Calculated properties

Crystal  System  Theory  Remark  Result
single Ne atom on a freestanding 1H-WSe₂ monolayer with one Se vacancy in the top surface  upper-face physisorption minimum  r2SCAN+rVV10  -  height above the mid-plane of the sheet 3.73 Å; lateral dist. to defect center 0.03 Å; Bader charge on Ne -0.02 e; distance from the guest Ne to the nearest W atom in the sheet 4.08 Å; distance from the guest Ne to the nearest Se atom in the sheet 3.72 Å; max. atomic displacement (sheet) 0.00 Å
one Re atom on free-standing single-layer h-BN with an SW (55-77) defect  at the site where it settles coming from above  r2SCAN+rVV10  this method missed its lab check  height relative to the layer mid-plane (negative below) 1.44 Å
Re adatom on free-standing 1L 1H-MoSe₂ with a V_Mo + 3V_Se defect complex of adjacent sites, cut from the upper face  at the site where it settles coming from above  r2SCAN+rVV10  this method missed its lab check  height relative to the layer mid-plane (negative below) -0.13 Å
one V atom on free-standing single-layer h-BN with an SW (55-77) defect  adsorbed from below  r2SCAN+rVV10  this method missed its lab check; the atom heals the defect  height relative to the layer mid-plane (negative below) -2.28 Å